Compound  Symmetry  Case  Functional  Effective mass of electrons [m0]
ScGaAl2N4  Cm, #8  at 5 GPa  GGA-PBE  0.29